DFT results

r²SCAN run on substitutional tungsten (W_In) with additional hydrogen near the a-HfO₂/a-In₃GaZn₂O₈ heterointerface, 6.6 Å into the amorphous In3GaZn2O8 from interface 1 (remark: one site in one model; not checked against measurements) finished: passivation reaction energy (negative if exothermic) exchanging atoms with H2 molecules (Fermi level at mid-gap of amorphous In3GaZn2O8) = -1.12 eV
r2SCAN-D4/SMD//B3LYP-D4 run on the aqueous reaction HCl + In(OH)2(AsH2)(H2O) → AsH3 + InCl(OH)2(H2O), undissociated molecules at 1 mol/L in pure water, no explicit solvent (remark: checked against only a few measurements) finished: Gibbs energy of reaction at 25 °C = -47.9 kJ/mol
ωB97M-V//ωB97X-D3(BJ) run on gas-phase dissociative electron attachment e⁻ + Zn(dmae)2 → Zn(dmae)⁻ (rearranged) + dmae, dmae: 2-dimethylaminoethoxo (remark: not checked against measurements) finished: thermochemical threshold energy at 0 K = 2.99 eV
r2SCAN ΔSCF on r2SCAN+rVV10 geometries run on SiO₂ (amorphous, 4.1 surface OH per nm²), C atom (in a molecule with no bond to the surface; bonded to 3 H and C) of intact adsorbed EtOH, coverage 0.69 per nm² (remark: not checked against measurements; one small patch, and a learned potential made the glass; the surface is metastable, as it has a lower form) finished: core-level C 1s binding-energy shift (relative to C bonded to 3 H and C in gaseous EtOH) = -0.46 eV, initial-state part of the C 1s shift (relative to C bonded to 3 H and C in gaseous EtOH) = 0.42 eV, final-state (screening) part of the C 1s shift (relative to C bonded to 3 H and C in gaseous EtOH) = -0.88 eV
a mean-field microkinetic model on optB88-vdW//rev-vdW-DF2 (worse than guessing on published processes) run on thermal ALD of Al3Ta on Al-terminated Al3Ta(110) from TaCl5, then AlH3(N(CH3)3), doses: 10 Pa for 2 s then 100 Pa for 10 s, with 5 s purges (remark: this model missed its lab check; some by-products' volatility is assumed; saturation is unsure, as dense layers rebuild the surface; no growth of Al3Ta; that may be false, as this functional puts deposition too far uphill; the co-reactant alone keeps depositing its own metal; not yet steady) finished: net Al growth per cycle (100 °C) = 0.10 atoms/nm², net Ta growth per cycle (100 °C) = 0.085 atoms/nm²
RPBE//rev-vdW-DF2 run on SiH₃N(C(CH₃)(NCH₃))(CH₃)* → Me-amd* + SiH₃* on the Si-terminated NiSi₂(111) surface, Me-amd: N,N'-dimethylacetamidinate (remark: it probably has a faster way to split; the reactant is unbound in this method, so this means little) finished: activation barrier from the adsorbed reactant = 0.41 eV
optB88-vdW//r2SCAN+rVV10 run on a-Ta₂O₅ with an OH site density of 4.7 sites/nm², reaction [C4H9O3P]H* + HfCl4 → [C4H9O3P]HfCl3* + HCl at a full inhibitor layer of butylphosphonic acid (bound by BuPO3H2 + OH* → PC4H10O3* + H2O; 4.7 per nm²), less one molecule per cell,, 1.27 nm² cell (remark: not checked against measurements; a chelated product may be lower; one patch of a glass that a learned potential made; the reference layer relaxed to a lower form; the slab has a lower form) finished: reaction energy (from the separated reactants to the separated products) = -0.47 eV
rev-vdW-DF2 run on NH₂/Ru(0001) with 1.9 acac nm⁻² preadsorbed, 1.59 nm² cell, acac: acetylacetonate finished: net Bader charge on the adsorbate = -0.30 e, work function change on adsorption = -0.07 eV, highest harmonic wavenumber of the adsorbate = 3414 cm-1